Compound, Method, Closest atomic contact across the interface [Å], Interfacial dipole shift [eV]
"Ag(111) [Fm-3m] on top of Si₂N₂O(100) [Cmc2₁], coincidence cell 3", r2SCAN+rVV10, 2.24, -1.06
LaS(100) [Fm-3m] on top of InGaP₂(100) [P-4m2] [zincblende (110)], r2SCAN+rVV10, 2.91, -2.79
Nb(110) [Im-3m] on top of CdTe(110) [F-43m], r2SCAN+rVV10, 2.79, 0.817
ZrO₂(210) [Pca2₁] on top of GeO₂(10-10) [P3₁21], r2SCAN+rVV10, 1.77, -2.88
Ru(0001) [P6₃/mmc] on top of Hf₂N₂S(0001) [P-3m1], r2SCAN+rVV10, 2.08, 0.802
Au(100) [Fm-3m] on top of KZnF₃(100) [Pm-3m], r2SCAN+rVV10, 2.91, -0.0735
Hf(10-10) [P6₃/mmc] on top of Ba₂HfS₄(001) [I4/mmm], r2SCAN+rVV10, 2.44, 1.55
VNi₃(001) [I4/mmm] on top of BaWO₄(001) [I4₁/a], r2SCAN+rVV10, 1.89, 1.78
TaN(100) [Fm-3m] on top of BN(110) [F-43m], r2SCAN+rVV10, 2.01, -2.45
Al(100) [Fm-3m] on top of BaO(100) [Fm-3m], r2SCAN+rVV10, 1.86, 3.41
ZrTe₂(0001) [P-3m1] on top of BaTiO₃(100) [Amm2], r2SCAN+rVV10, 3.47, 1.76
Pnma TiSi(210) on Fd-3m ZnAl2S4(100), r2SCAN+rVV10, 2.20, -1.05